Formula, Symmetry, System, Method, Remark, Result
gaseous HfF4(OH2), -, name: aquatetrafluorohafnium, B2GP-PLYP-D3(BJ)//ωB97X-D3(BJ), not checked against measurements; DFT may falsely share the charge between the ion's pieces, adiabatic IP (cation fragments into a weakly bound complex) 11.96 eV
amorphous In-Ga-Zn oxide (In:Ga:Zn = 1:3:6), -, "O atom (bonded to 1 Ga and 3 Zn at 1.85 to 2.11 Å), defect-free, quenched sample 3", LAK on r²SCAN geometries, "such values missed their lab check; a learned potential made the glass; the sign means little, as η is near 1", NQCC C_Q for ¹⁷O -3.08 MHz
AlF3 bulk, R-3c, etch reaction AlF3(s) + PMe3(g) → AlF3(PMe3)(g), ωB97M-V//r²SCAN+rVV10, only r2SCAN+rVV10 has a lab check's verdict, energy change of the overall reaction per etched atom 1.72 eV
gaseous SiMeI, -, name: iodo(methyl)silicon, PBE0-D3(BJ)//ωB97X-D3(BJ), not checked against measurements, IE_v 8.47 eV; first adiabatic ionization energy 8.11 eV; vertical electron affinity EA_v 1.09 eV; adiabatic electron affinity E_ea 1.29 eV; vertical electron detachment energy of the anion 1.39 eV
Al4Ca, I4/mmm, "Al vacancy, the 4e Al site", r²SCAN + defect scattering theory, not checked against measurements, direction-averaged residual resistivity per atomic percent in the dilute limit 17.4 μΩ cm per at.%; dilute-limit defect resistivity per at.% for current along a 8.74 μΩ cm per at.%; dilute-limit defect resistivity per at.% for current along c 34.8 μΩ cm per at.%
the gas-phase dissociative ionization e⁻ + PH2(OH) → PH(OH) + H⁺ + 2 e⁻, -, -, B2GP-PLYP-D3(BJ)//ωB97X-D3(BJ), not checked against measurements, thermochemical onset at 0 K 16.73 eV
m-hafnium oxide, -, "complex of an oxygen interstitial and an oxygen interstitial (O_i–O_i), charge -1, spin 1/2, about C1 symmetry, nucleus: Hf with 8 O at 2.06 to 2.31 Å, 2.09 Å from the atom with the most spin", r²SCAN on HSE06 geometries, this charge is never the stable one, Voronoi spin population of the atom -0.014 electrons
"single Rh adatom at an Si-substituted B-type step of Rh(111), with every second edge atom replaced by Si", -, -, PBEsol, the added element's arrangement is assumed, ΔE(terrace → step foot) -1.240 eV
Σ3 (112)[1-10] symmetric tilt CSL boundary in CsCl-type NiAl with Al substituted by Co, -, one solute atom per 0.80 nm², PBEsol, not checked against measurements, "Rice-Wang change in cleavage work per impurity atom (negative when embrittling), impurity at its minimum-energy site on either cleaved surface 0.33 eV"
TiAl3, I4/mmm, Sn on Ti's site, r²SCAN, not checked against measurements, "defect formation energy of dissolved Sn, chemical potentials fixed by bulk Sn and bulk Ti 3.43 eV"
amorphous SiO2 with a surface F coverage of 4.1 nm⁻², -, "etch step (*O)SiF3 + H2O(g) → *OH + SiF3(OH)(g) (H2O breaking the last Si-O back bond; once the site has reacted with 1 HF), at the Si that starts bonded to F at 1.56, F at 1.57, F at 1.57 and O at 1.61 Å, whose 1.61 Å bond breaks, 1.45 nm² cell", rev-vdW-DF2//r²SCAN+rVV10, "not checked against measurements; one patch of a glass that a learned potential made; one site of one small amorphous model; the surface is metastable, as it has a lower form", E_ads = E(surface + reactant) − E(surface) − E(reactant) -0.27 eV; energy of the separated products relative to the separated reactants 0.09 eV; ΔE on going from isolated reactants to isolated products at the preferred site among those tested 0.02 eV; adsorbed product complex energy with respect to the isolated reactants -0.52 eV; desorption energy of the gas-phase product 0.61 eV
barium monosilicide, Cmcm, axes c < a < b, RPBE + Boltzmann transport with electron-phonon scattering, the same calculation in r2SCAN missed its lab check on Hall coefficients for a constant mean free path; so anisotropic that a polycrystal's value can lie far from the mean; the functionals disagree on the Hall coefficient's sign, "ordinary Hall effect (OHE) coefficient in a weak a-axis magnetic field at 295 K (negative for electrons) -28.9 ×10⁻¹⁰ m³/C; low-field ordinary Hall constant at 295 K for a field applied along the b direction (positive if hole-like) 51.3 ×10⁻¹⁰ m³/C; low-field ordinary Hall coefficient R_H at 295 K for B ∥ c -22.5 ×10⁻¹⁰ m³/C; ordinary Hall coefficient R_0 in the weak-field limit at 295 K, averaged over directions (negative for electron-like carriers) -0.015 ×10⁻¹⁰ m³/C"
gaseous Ga(CF3), -, name: (trifluoromethyl)gallium, CCSD(T)//ωB97X-D3(BJ), not checked against measurements, first adiabatic ionization energy 8.63 eV; vertical electron affinity EA_v 0.54 eV; adiabatic electron affinity E_ea 0.62 eV; vertical electron detachment energy of the anion 0.68 eV
antimony–lanthanum neutral-atom pair in isolation, -, "lowest electronic state found, head-on collision, by centre-of-mass energy", scalar-relativistic Hartree-Fock, not checked against measurements, minimum internuclear distance at a collision energy of 1 eV 2.405 Å; minimum internuclear distance at a collision energy of 3 eV 2.234 Å; minimum internuclear distance at a collision energy of 10 eV 1.969 Å; minimum internuclear distance at a collision energy of 30 eV 1.674 Å; minimum internuclear distance at a collision energy of 100 eV 1.324 Å; minimum internuclear distance at a collision energy of 300 eV 1.024 Å
first intermediate in the aqueous cleavage of the Si-O bond of Si(OSiH3)2F-OSiH3 (a cluster model of SiO2) by F⁻, -, "3 further explicit waters, etchant at 1 mol/L, associative path; at this point: adduct", B3LYP-D4/C-PCM, -, Si–O distance to the leaving group 1.675 Å
gas-phase electron-impact dissociative ionization MgBr(OH) + e⁻ → OH⁺ + MgBr + 2e⁻, -, -, r²SCAN-D4//ωB97X-D3(BJ), not checked against measurements, thermochemical onset at 0 K 17.42 eV
substitutional P at the Ti site 4.2 Å below the Al-terminated γ-TiAl(110) surface, -, indices of the four-atom cell, rev-vdW-DF2, -, vertical offset of P above the highest atoms of the clean substrate -4.20 Å; off-site displacement of P 0.05 Å; nearest P–Ti separation 2.49 Å; nearest P–Al separation 2.86 Å; net charge on phosphorus (Bader partitioning) -1.54 e; max. host atom displacement 0.38 Å
clean (111) surface of copper, -, "band of the twist of CH2 bonded to C and S (mixed with the rock of CH3 bonded to C; the higher in wavenumber of 2 such; one mode per cell) at the reacting site after the step EtSH → SEt* + H* (EtSH dissociates at a bond to H), 0.9 nm² cell", r²SCAN+rVV10, such values missed their lab check in r2SCAN+rVV10; the product may have lower forms, harmonic normal-mode frequency 1242 cm^-1; harmonic frequency with H replaced by D 971 cm^-1
H12Si108 model of a-Si:H with 10% H, -, "reaction Si-Si + H2 → Si-H + H-Si of one molecule with one Si-Si bond, at one 2.44 Å bond picked as typical, with the attacked Si bonded to 4 Si, and the leaving Si to 4 Si at angles of 99°, 107° and 132° to the bond", PBE0-D3(BJ) on r²SCAN+rVV10 geometries, not checked against measurements; a learned potential made the glass; some cells of the glass have a lower form, encounter complex energy relative to the infinitely separated molecule and glass 0.09 eV
ThCr2Si2-type SrCo2Si2, I4/mmm, r2SCAN structure, r²SCAN+SOC, -, "(ρ₀λ)_a, constant mean free path 21.2 ×10⁻¹⁶ Ω m²; ρ₀λ product along c (constant mean free path approximation) 17.4 ×10⁻¹⁶ Ω m²; ρλ product (constant mean free path, from the direction-averaged conductivity) 19.8 ×10⁻¹⁶ Ω m²"
Lu-doped wurtzite AlN with Lu on 4.17% of cation sites, -, "stress-free, one quasi-random Al46Lu2N48 cell", LDA, the same calculation in r2SCAN+rVV10 missed its lab check, square of the thickness-mode electromechanical coupling factor k_t 8.9 %
IGZO, P2/m, "complex of a gallium vacancy defect and a hafnium-on-indium substitution (VGa–HfIn), Ga and Zn ordered in rows, charge -1, spin 1/2, on the In site with 6 O at a mean 2.19 Å, about C1 symmetry, nucleus: Zn with 4 O at 1.95 to 2.00 Å, 1.96 Å from the atom with the most spin, the higher in isotropic coupling's size of 2 such", PBEsol on HSE06 geometries, "the sign means little, as η is near 1", ⁶⁷Zn quadrupolar coupling constant C_Q 8.47 MHz
gas-phase dissociative electron attachment e⁻ + pyrazole → C3H3N2⁻ (SMILES C1=C[N]N=C1) + H, -, -, CCSD(T)//ωB97X-D3(BJ), not checked against measurements, thermochemical onset at 0 K 1.69 eV
polar orthorhombic HfO2 doped with 6.25% La (cation-site basis) with both compensating (1.56%) and uncompensated (1.56%) vacancies on the O sites, -, "stress-free, one quasi-random Hf30La2O62 cell", PBEsol, not checked against measurements, a-axis lattice constant 5.252 Å; unit-cell edge b 5.036 Å; c lattice parameter 5.081 Å
ferroelectric orthorhombic (Pca2_1) Hf0.5Zr0.5O2(001) sandwiched between short-circuited Ta(001) electrodes, -, "8 cation planes thick, ordered alloy, bcc Ta strained to fit the film, abrupt single-domain model, polarization counted from cubic fluorite, planes counted from the interface that the polarization points away from", r²SCAN+rVV10, not checked against measurements, local cation–anion polar displacement normal to the interface at cation plane 2 0.26 Å; local cation–anion polar displacement normal to the interface at cation plane 3 0.28 Å; local cation–anion polar displacement normal to the interface at cation plane 4 0.28 Å; local cation–anion polar displacement normal to the interface at cation plane 5 0.28 Å; local cation–anion polar displacement normal to the interface at cation plane 6 0.28 Å; local cation–anion polar displacement normal to the interface at cation plane 7 0.27 Å
5-atom Co cluster on the Pt(111) surface, -, "lowest form found, unreacted with the surface", r²SCAN+rVV10, this method missed its lab check; the program warned about an electronic state, "average binding energy per atom of the supported cluster, free-atom reference (positive = bound) 4.40 eV; splitting energy into 3-atom + 2-atom adsorbed clusters 0.67 eV"
additional zinc atom in the amorphous CaMgSi2O6 matrix, -, "charge 0, mean over cells' lowest sites", r²SCAN, a learned potential made the glass, Bader partial charge of zinc 0.10 e; net spin magnetization 0 μ_B
"native oxide of Co metal (wurtzite CoO(0001) model, 5.7 bridging OH groups per nm²)", -, "reaction Ru(EtCp)2 → C14H17Ru* + H* (by C-H scission, and then H2O leaves to the gas; Ru(EtCp)2 = bis(ethylcyclopentadienyl)ruthenium) at a full inhibitor layer of acetylacetone (enol) (bound by Hacac + OH* → C5H7O2* + H2O; 2.8 per nm²), less one molecule per cell,, 1.40 nm² cell, gas at 10 Pa", transition-state theory on HSE06-D3(BJ)//r²SCAN+rVV10, not checked against measurements; with estimated vibrations, activation energy from the local Arrhenius slope for gaseous product desorption at 250 °C 0.77 eV; log10 of the desorption rate constant of the gaseous product in s⁻¹ at 250 °C 9.7
H2O + InCl2(NH2)(H2O) → NH3 + InCl2(OH)(H2O) (in water), -, "undissociated molecules at 1 mol/L in pure water, no explicit solvent", r²SCAN-D4/SMD//B3LYP-D4, checked against only a few measurements, Gibbs free energy of reaction at 25 °C 43.5 kJ mol⁻¹
substitutional Si on one Al site 5.3 Å below the Al-terminated Al3Ta(110) surface, -, -, RPBE on rescaled rev-vdW-DF2 geometries, the same calculation in rev-vdW-DF2 missed its lab check on pure metals, energy to replace one aluminum atom with silicon using the elemental solids as reservoirs 0.28 eV
gas-phase cleavage of the parent ion WO2(NH2)2⁺ into the fragment ion WO(NH2)2⁺ and atomic O, -, -, ωB97M-V//ωB97X-D3(BJ), not checked against measurements, ΔE_diss(0 K) 4.29 eV
CoSi2, Fm-3m, "fluorite-type structure, under a constant hydrostatic pressure of 4 GPa, in shear on (001) along [110], other stresses relaxed, stress and strain counted from the hydrostatic state", r²SCAN, not checked against measurements; the structure may change to another form before the highest stress; in r2SCAN an instability sets in before the peak, ideal shear strength (first maximum of the true stress) 31.0 GPa; γ_eng at τ_peak 38.5 %